DFT results

TiCl4/α-MoO3(010) (clean surface), undissociated, 0.77 molecules/nm²
functional: ωB97M-V//r2SCAN+rVV10
remark: not checked against measurements
adsorption energy (negative if bound): -0.40 eV

isolated system of one neutral carbon atom and one neutral osmium atom, lowest-energy electronic solution found, classical scattering integral over the repulsive part of the pair potential, Os impact on C at rest, energy as E_lab
functional: scalar-relativistic r2SCAN
remark: not checked against measurements
nuclear stopping cross-section ε_n at an incident energy of 1684 eV: 479 eV Å²
nuclear stopping cross-section ε_n at an incident energy of 5051 eV: 896 eV Å²
nuclear stopping cross-section ε_n at an incident energy of 16838 eV: 1510 eV Å²
nuclear stopping cross-section ε_n at an incident energy of 50514 eV: 2120 eV Å²

carbon solute at the Σ11[1-10](113) symmetrical tilt grain boundary in face-centered cubic copper, most stable site, solute coverage of 1 atom per 0.85 nm²
functional: r2SCAN meta-GGA
minimum C-Cu distance from the solute: 1.98 Å
Q_Bader(C solute): -1.03 e
Voronoi volume of the C solute: 7.5 Å^3

clean W(110), reaction BH3 → BH2* + H* (dissociative adsorption), in-plane supercell area 1.13 nm²
functional: transition-state theory on rev-vdW-DF2//r2SCAN+rVV10
remark: r2SCAN+rVV10 missed its lab check on barriers
log₁₀ of the first-order rate constant for reaction from the adsorbed state, in s⁻¹, at 100 °C: 9.1
log₁₀ of the first-order rate constant for reaction from the adsorbed state, in s⁻¹, at 200 °C: 10.1
log₁₀ of the first-order rate constant for reaction from the adsorbed state, in s⁻¹, at 300 °C: 10.7
log₁₀ of the first-order rate constant for reaction from the adsorbed state, in s⁻¹, at 400 °C: 11.2

monolayer h-BN, reaction Hf(NMe2)4 → Hf(NMe2)3* + NMe2* (dissociative adsorption), 1.35 nm² cell
functional: HSE06-D3(BJ)//r2SCAN+rVV10
remark: not checked against measurements
adsorption energy prior to reaction (negative values indicate binding): -0.68 eV
reaction energy (from the separated reactants to the product, at the best site found): 0.92 eV

amorphous-phase In2O3, O atom (neighbours In at 2.16 Å (which has 5 O), In at 2.20 Å (5 O), In at 2.22 Å (5 O), In at 2.28 Å (6 O); 2.6 Å from the defect) at an O vacancy (charge +2; the missing O was bonded to 3 In; nearest metals In at 2.2 Å, In at 2.6 Å, In at 2.7 Å, In at 3.4 Å and In at 3.7 Å), spectral broadening 1 eV, measured ZnO peak used as the energy calibration standard
functional: r2SCAN with a full core hole
remark: not checked against measurements; a learned potential made the glass; includes a lasting rearrangement of the glass
O K-edge XANES peak height (absolute cross section, peak 1 of 3): 1.05 Mb
O K-edge XAS intensity at the top of peak 2 of 3 (as a cross section): 0.58 Mb
peak absorption cross section σ_peak at the oxygen K edge (3rd peak out of 3): 0.65 Mb

gaseous PCl2(OtBu), name: (tert-butoxy)dichlorophosphine
functional: ωB97M-V without VV10//ωB97X-D3(BJ)
remark: not checked against measurements
mean electronic polarisability at zero frequency: 16.0 Å^3

hydroxylated (-111) face of monoclinic-phase HfO2 bearing 2.3 terminal and 2.3 bridging OH groups per square nanometer, N atom (in C6H17HfN2O; bonded to 2 C and Hf) of the adsorbed product of the step O-Hf(NEtMe)3* + H2O → O-Hf(NEtMe)2(OH)* + HNEtMe (earlier: Hf(NEtMe)4 binds at O-H and loses NEtMe as HNEtMe), θ = 0.76 nm⁻²
functional: r2SCAN ΔSCF on r2SCAN+rVV10 geometries
remark: not checked against measurements; the product may have lower forms
N 1s core-level shift relative to N bonded to 2 C and one Hf in gas-phase Hf(NEtMe)4: -0.13 eV
N 1s binding energy shift excluding final-state screening, with respect to N bonded to 2 C and Hf in gas-phase TEMAHf: 0.58 eV
screening contribution to the N 1s binding energy shift with respect to N bound to 2 C and Hf in gaseous TEMAH: -0.71 eV

F-43m SiGe containing 7.3×10²⁰ cm⁻³ of Ga_Si defects (3.12% of Si sites), neutral dopants arranged periodically in an ordered alloy, fixed undoped r2SCAN cell, without spin-orbit interaction
functional: LAK on r2SCAN geometries
remark: not checked against measurements
free-hole count per dopant: 1

gaseous TiMeF2, name: difluoro(methyl)titanium
functional: r2SCAN-D4//ωB97X-D3(BJ)
remark: not checked against measurements
vertical ionization energy: 8.49 eV
adiabatic ionization energy: 8.06 eV
vertical electron affinity: 0.62 eV

CH3C(O)OOH + Si(GeH3)3(SiH2OH) reaction yielding CH3COOH + Si(GeH3)3(OSiH2OH) in water, purely implicit solvation in pure water, undissociated molecules at 1 M
functional: ωB97M-V/SMD//B3LYP-D4
remark: checked against only a few measurements
Gibbs free energy change for the reaction at 25 °C: -507.0 kJ/mol
electronic energy change of the reaction: -514.1 kJ/mol

amorphous phase of In-Ga-Zn-O with 1:1:4 cation stoichiometry, O atom (bonded to 1 Ga and 3 Zn; 3.00 Å from the defect) at an O vacancy holding two H (charge 0; as two H on metals; the missing O was bonded to 1 Ga and 2 Zn; nearest metals Zn at 1.8 Å, Zn at 1.9 Å, Ga at 2.4 Å, Zn at 3.3 Å and Ga at 3.3 Å)
functional: LAK on r2SCAN geometries
remark: such values missed their lab check; a learned potential made the glass
electric quadrupole coupling constant C_Q of the O-17 nucleus: 2.22 MHz

c-[CCCHCHCH] adsorbed on RuAl(100) with Al termination
functional: rev-vdW-DF2
remark: this method missed its lab check
ΔE_form (ref. CH4(g) and H2(g)): 5.50 eV

0.5 ML O(3-fold hollow)/Mo(110)-(2×1), C atom (bonded to 3 H and O) of intact adsorbed MeOH, θ = 0.89 nm⁻²
functional: PBEsol ΔSCF on r2SCAN+rVV10 geometries
remark: not checked against measurements
core-level C 1s binding-energy shift (relative to C bonded to 3 H and O in gaseous MeOH, after adding the adsorbate-free surface's work function): -0.74 eV

alpha-quartz SiO2 [P3221], Mg on Si's site next to N on O's site, charge +2, spin 1/2, about C1 symmetry, nucleus: Si with 4 O at 1.60 to 1.69 Å, 2.65 Å from the atom with the most spin
functional: HSE06 hybrid DFT
remark: the isotropic part lacks core polarization
²⁹Si HFC A_xx (principal value of smallest magnitude): -73.9 MHz
²⁹Si principal hyperfine coupling constant (intermediate in magnitude): -74.0 MHz
largest-magnitude principal value of the ²⁹Si hyperfine tensor: -92.5 MHz

a-Al2O3 with an areal fluorine density of 7.2×10¹⁴ cm⁻², ligand transfer F* + Si(CH3)4 → CH3* + SiF(CH3)3, which hands CH3 to a top Al atom (originally bonded to 2 O and 2 F), 1.11 nm² slab cell
functional: HSE06-D3(BJ)//r2SCAN+rVV10
remark: not checked against measurements; one patch of a glass that a learned potential made; the product has a lower form; the surface is metastable, as it has a lower form
ΔE_rxn (separated reactants → separated products): 0.54 eV
desorption energy (E_des) of the gas-phase product: 0.72 eV

slab of Si(100)-(2×1) with each dimer atom capped by one H and 3.4 caps per nm² subsequently exchanged for Cl, recoil ejection of SiCl from the surface, SiCl group with 3 Si–Si bonds to the solid and its Si at 1.96 Å below the outermost atom, launched as a whole with 10.13 eV along the outward normal, 1.18 nm² surface cell, T = 0 K, single trajectory
functional: r2SCAN molecular dynamics
z(111.6 fs) − z(0) for SiCl: 3.53 Å
z(140.2 fs) − z(0) for SiCl: 4.00 Å

one N atom replacing one O atom in a-InGaZnO4 cooled at a rate of 3 K ps⁻¹, n-type limit (E_F at the CBM), chemical potentials set by ½N2 and ½O2, original first shell of the O site: Zn at 1.98 Å, In at 2.15, 2.17 and 2.19 Å
functional: HISS
remark: a learned potential made the glass; not checked against measurements, and a related check on crystals missed; one site in one model
E_f (q = +1): 6.93 eV
E_f (q = -1): 4.02 eV

Ti(NH3)Br4(a) → TiBr4(a) + NH3(a), TiN(100), N/Ti termination
functional: harmonic transition-state theory on optB88-vdW//rev-vdW-DF2
remark: the same calculation in rev-vdW-DF2 missed its lab check on barriers; only an estimate, as no saddle converged
base-10 logarithm of the forward reaction rate constant in s⁻¹ at 200 °C: 6.3
base-10 logarithm of the forward reaction rate constant in s⁻¹ at 300 °C: 7.8
base-10 logarithm of the forward reaction rate constant in s⁻¹ at 400 °C: 8.8

aqueous cleavage of the Ge-Ge bond of Ge(GeH3)(OH)2-GeH3 (a cluster model of germanium) by water (helped by F⁻), adduct-free direct pathway, 1 M etchant, 3 added explicit waters
functional: PBE0-D3(BJ)/SMD//B3LYP-D4
remark: this method missed its lab check; ωB97M-V's barriers for Ge and SiGe are far above those from measured etch rates
activation free energy at 25 °C (largest rise from the reactants or any earlier minimum): 112.6 kJ/mol
log10 of the Eyring rate constant per bond (s⁻¹) at 25 °C and 1 M etchant: -6.9

epsilon-TiH2 [I4/mmm]
functional: RPBE//rev-vdW-DF2
remark: not checked against measurements
enthalpy of formation at 298 K from solid Ti and H2 gas at 1 bar (harmonic approximation): -0.360 eV atom⁻¹

SiFN(CH3)2(a) → N(CH3)2(a) + SiF(a), NiSi(111), Ni/Si termination
functional: harmonic transition-state theory on RPBE//rev-vdW-DF2
log10 of the reverse rate constant in s⁻¹ at 300 °C, per site at unit coverages: 2.8

a Si dangling bond (backed by two N and one O) near the interface of Si4O5N2 on Si(001), 4.1 Å into the amorphous Si4O5N2 from interface 1, total charge 0, reaction: Si• + NH3 → Si-NH2 + H
functional: HISS
remark: one path at one site in one model; the bonds that change differ from those named; not checked against measurements
backward barrier: 0.29 eV

Nb-site Hf at the (11-20) 180° domain boundary in R3c LiNbO3, wall of Y type, charge -1, defect at (0.5, 0.5, 0.5) in the non-polar parent phase's rhombohedral cell, coverage of one defect per 82 Å² of wall
functional: PBEsol on r2SCAN+rVV10 geometries
remark: not checked against measurements; uncorrected for its images' field, which can attract the wall
E_b to the domain wall (positive if attractive): 0.099 eV
absolute energy difference between the two domains: 0.003 eV

amorphous phase of In-Ga-Zn-O with 5:1:3 cation stoichiometry, O atom (bonded to 2 In and 2 Zn; 3.33 Å from the defect) at interstitial H (charge +1; as a hydroxyl; nearest metals In at 2.3 Å, In at 2.5 Å, In at 2.6 Å, Ga at 2.6 Å and In at 3.2 Å)
functional: HSE06 on r2SCAN geometries
remark: such values missed their lab check; a learned potential made the glass
electric quadrupole coupling constant C_Q of the O-17 nucleus: -2.78 MHz

ZnO in the P63mc structure containing 8.8×10²⁰ zirconium impurities per cubic centimeter on 2.08% of the zinc lattice positions, periodic charge-neutral doping, pristine r2SCAN lattice constants, SOC not included
functional: HSE06 on r2SCAN geometries
remark: not checked against measurements
VBM shift upon doping, with host-core alignment: -0.022 eV
spectral weight retained by the valence band edge: 87 %
zirconium character of the valence band edge: 0.1 %
shift of the conduction band minimum on doping, referenced to the host atomic cores: -0.197 eV
fraction of spectral weight preserved at the conduction band edge: 98 %
zirconium character of the conduction band edge: 0.9 %

Sr-substituted polar orthorhombic HfO2 with Sr on 3.12% of cation sites and 1.56% of the O sites vacant to compensate it, uniform switching through the tetragonal structure, (111) film, ε_biax = 0%, one quasirandom Hf31SrO63 cell
functional: r2SCAN+rVV10
remark: the tetragonal structure is distorted
average relative displacement of anions and cations on polarization reversal: 0.535 Å
effective charge per anion over the polarisation reversal path: -1.95 e

a Si dangling bond (backed by three N) near the interface of Si3N4 on the polar faces of Al0.25Ga0.75N, 5.1 Å into the amorphous Si3N4 from interface 2, the N face, (000-1), of Al0.25Ga0.75N against Si3N4, total charge +1, reaction: Si-H + H on an anion → bare Si + H2
functional: HSE06 + transition-state theory with a kT/h prefactor
remark: one path at one site in one model; the H2 is bound to the site; the reactants have a lower arrangement; not checked against measurements
log10 of the ZPE-corrected forward rate constant in s⁻¹ at 125 °C: -9.0
log10 of the ZPE-corrected forward rate constant in s⁻¹ at 400 °C: 0.2

the gas-phase silylation MoOCl3 + SiHCl3 → MoO(SiCl3)Cl2 + HCl
functional: transition-state theory with Eckart tunneling on PBE0-D3(BJ)//ωB97X-D3(BJ)
remark: not checked against measurements
log10 k at 100 °C (high-pressure limit, k in cm³ molecule⁻¹ s⁻¹): -29.8
log10 k at 200 °C (high-pressure limit, k in cm³ molecule⁻¹ s⁻¹): -26.7
log10 k at 300 °C (high-pressure limit, k in cm³ molecule⁻¹ s⁻¹): -24.7
log10 k at 400 °C (high-pressure limit, k in cm³ molecule⁻¹ s⁻¹): -23.2

MoIr3 [P63/mmc]
functional: PBEsol + Boltzmann transport
remark: the same calculation in r2SCAN missed its lab check
ρ_a(673 K), phonon-limited: 32.5 μΩ·cm
electron-phonon resistivity at 673 K along [001]: 31.3 μΩ·cm
ρ_ph,avg at 673 K (average over directions): 32.1 μΩ·cm

the gas-phase dissociative ionization e⁻ + IrBr(CO)3 → IrBr(CO)2 + CO⁺ + 2 e⁻
functional: B2GP-PLYP-D3(BJ)//ωB97X-D3(BJ)
remark: not checked against measurements
E_th (thermochemical, 0 K): 15.59 eV

Si-Ge hydrolysis aided by H2NCH2CH2NH2 (aqueous, SiGe modeled as the cluster SiH2(GeH3)-GeH3), with 3 extra explicit water molecules and 1 M etchant, via an associative route
functional: ωB97M-V/SMD//B3LYP-D4
remark: this method missed its lab check; ωB97M-V's barriers for Ge and SiGe are far above those from measured etch rates
activation free energy at 25 °C (largest rise from the reactants or any earlier minimum): 69.5 kJ/mol
log10 of the Eyring rate constant per bond (s⁻¹) at 25 °C and 1 M etchant: 0.6
per-bond log_10(k_TST/L mol⁻¹ s⁻¹) at 25 °C in the dilute limit: 0.6